Crystal  Space group  Theory  Remark  Largest screened d-shell local moment in the paramagnetic phase [μ_B]  Largest unscreened (instantaneous) d-shell local moment [μ_B]
LaMnGa  P4/nmm, tetragonal  PBEsol+DMFT  not the ground state  3.002  3.309
CaMnSi₂O₆  R3̄, rhombohedral  PBEsol+DMFT  -  4.872  4.885